Compound  Symmetry  System  Functional  Remark  Result
monoclinic Zr2TiGa2  C2/m  substitutional Ta impurity at the Ti site, 1-in-7 replacement  GGA-PBEsol  -  D(E) averaged from about 0.4 eV below to about 0.4 eV above EF 0.946 states/eV per atom
orthorhombic TiNi3Si4  Pmc21  neutral Ni vacancy (8-fold site), simulation box of 32 atoms  GGA-PBEsol  -  D(E) averaged from about 0.4 eV below to about 0.4 eV above EF 0.446 states/eV per atom
rock-salt CrN  Fm-3m  Ir substituting for Cr, 1 in 16  GGA-PBEsol  not the ground state  D(E) averaged from about 0.4 eV below to about 0.4 eV above EF 0.950 states/eV per atom; spin polarisation in the vicinity of the Fermi level 50.81 %; net spin magnetic moment per cell 29.47 μ_B; largest local magnetic moment (spin contribution) 1.784 μ_B
tetragonal CaNiN (calcium nickel nitride)  P42/mmc  -  r2SCAN+rVV10  -  D(E) averaged from about 0.4 eV below to about 0.4 eV above EF 0.458 states/eV per atom
Hf2Ta3Nb2C7  I4mm  B substituting for C (site 6 of 7), 7.14% B  r2SCAN+SOC  -  D(E) averaged from about 0.4 eV below to about 0.4 eV above EF 0.282 states/eV per atom
CaLa3Te4  P63/mmc  -  SOGGA  -  D(E) averaged from about 0.4 eV below to about 0.4 eV above EF 0.591 states/eV per atom
Sc4ZrAg3  P4/mmm  -  r²SCAN  -  D(E) averaged from about 0.4 eV below to about 0.4 eV above EF 1.000 states/eV per atom
cubic MnFe11Ir4  Pm-3m  -  OFR2  -  D(E) averaged from about 0.4 eV below to about 0.4 eV above EF 0.803 states/eV per atom; spin polarisation in the vicinity of the Fermi level 9.86 %; largest local magnetic moment (spin contribution) 3.148 μ_B
hexagonal Ag3In  P63/mmc  -  HSE  doubtful  D(E) averaged from about 0.4 eV below to about 0.4 eV above EF 0.284 states/eV per atom
orthorhombic Ti4GeN2O  Amm2  -  HSEsol  -  D(E) averaged from about 0.4 eV below to about 0.4 eV above EF 0.368 states/eV per atom
TiCu2Al  Fm-3m  In substituting for Al, 1 in 8  vdW-DF2  -  D(E) averaged from about 0.4 eV below to about 0.4 eV above EF 0.492 states/eV per atom
Sc2CoGa  Fm-3m  neutral Sc-on-Ga antisite, 32-atom cell  GGA-PBEsol  not the ground state  D(E) averaged from about 0.4 eV below to about 0.4 eV above EF 0.776 states/eV per atom; net spin magnetic moment per cell 0.000 μ_B; largest local magnetic moment (spin contribution) 0.000 μ_B
rhombohedral Y3Cu2Ga7  R-3m  -  r²SCAN  -  D(E) averaged from about 0.4 eV below to about 0.4 eV above EF 0.316 states/eV per atom
trigonal Ta2WMo5N8  P3m1  substitutional P impurity at the N site (site 3 of 8), 12.5% P substitution  vdW-DF3-opt2  -  D(E) averaged from about 0.4 eV below to about 0.4 eV above EF 0.414 states/eV per atom
tetragonal Mg5GaSn  P4/mmm  -  GGA-PBEsol  -  D(E) averaged from about 0.4 eV below to about 0.4 eV above EF 0.318 states/eV per atom
RuNi4Al5  P4/mmm  Ga substituting for Al (site 3 of 3), 1 in 20  r²SCAN  -  D(E) averaged from about 0.4 eV below to about 0.4 eV above EF 0.434 states/eV per atom
orthorhombic Y7Ni2TeSe  Imm2  -  HISS  -  D(E) averaged from about 0.4 eV below to about 0.4 eV above EF 0.608 states/eV per atom; ΔH_mix relative to Y7Ni2Te2 (Imm2) and Y7Ni2Se2 (Imm2) 1.862 meV per atom
tetragonal Ni2HfGe2  I4/mmm  neutral Ge-on-Ni antisite, simulation box of 25 atoms  HSE  -  D(E) averaged from about 0.4 eV below to about 0.4 eV above EF 0.262 states/eV per atom
MgYRh  P31m  Zr substituting for Y, 1 in 9  r²SCAN  -  D(E) averaged from about 0.4 eV below to about 0.4 eV above EF 0.558 states/eV per atom
trigonal K2BaTa3O9  P-3m1  neutral native Ba interstitial, simulation box of 30 atoms  MS0  -  D(E) averaged from about 0.4 eV below to about 0.4 eV above EF 0.189 states/eV per atom
Sc5NO5  C2/m  -  GGA-PBEsol  -  D(E) averaged from about 0.4 eV below to about 0.4 eV above EF 0.236 states/eV per atom; Hill-averaged shear modulus GH 116.2 GPa; polycrystalline Young's modulus (Hill) 287.0 GPa; isotropic Poisson ratio (VRH) 0.234; longitudinal sound velocity vl (polycrystalline) 8.908 km s⁻¹; polycrystalline transverse sound velocity 5.246 km s⁻¹
Sr2NiZn2P3  P63/mmc  Cu substituting for Zn, 1 in 12  GGA-PBEsol  -  D(E) averaged from about 0.4 eV below to about 0.4 eV above EF 0.426 states/eV per atom
L12 Pt3In  Pm-3m  -  LDA  -  D(E) averaged from about 0.4 eV below to about 0.4 eV above EF 0.712 states/eV per atom
orthorhombic Au8Cu6InGa  Cmmm  -  r²SCAN  -  D(E) averaged from about 0.4 eV below to about 0.4 eV above EF 0.289 states/eV per atom
hexagonal Hf4GaAsN2  P-6m2  neutral native Hf interstitial, simulation box of 32 atoms  HSE  -  D(E) averaged from about 0.4 eV below to about 0.4 eV above EF 0.273 states/eV per atom
orthorhombic Ti2TaMoCo8  Pmm2  substitutional Zr impurity at the Ti site (next to 12 Co, 2 Ta and 2 Ti), 1-in-4 replacement  r²SCAN  doubtful  D(E) averaged from about 0.4 eV below to about 0.4 eV above EF 1.031 states/eV per atom; spin polarisation in the vicinity of the Fermi level -19.08 %; net spin magnetic moment per cell 22.17 μ_B; largest local magnetic moment (spin contribution) 1.483 μ_B
Ti2TaSi6  C222  Nb substituting for Ta, 1 in 4  rev-vdW-DF2  -  D(E) averaged from about 0.4 eV below to about 0.4 eV above EF 0.320 states/eV per atom
tetragonal Au2In  I4/mmm  substitutional Pd impurity at the Au site, 1-in-18 replacement  optPBE-vdW  -  D(E) averaged from about 0.4 eV below to about 0.4 eV above EF 0.335 states/eV per atom
Ti3Pd5  P4/mmm  -  TM  -  D(E) averaged from about 0.4 eV below to about 0.4 eV above EF 0.759 states/eV per atom
rhombohedral Mg3Rh3Bi  R-3m  neutral Bi-on-Mg antisite, simulation box of 28 atoms  HSE  -  D(E) averaged from about 0.4 eV below to about 0.4 eV above EF 0.407 states/eV per atom
orthorhombic ordered Zr1.5Ti1.5Au  Pmm2  neutral Zr-on-Au antisite (site 1 of 2), simulation box of 32 atoms  r²SCAN  -  D(E) averaged from about 0.4 eV below to about 0.4 eV above EF 1.096 states/eV per atom
rhombohedral Sc4Cu2GaAl  R-3m  substitutional Zn impurity at the Al site, 1-in-4 replacement  HSE  -  D(E) averaged from about 0.4 eV below to about 0.4 eV above EF 0.467 states/eV per atom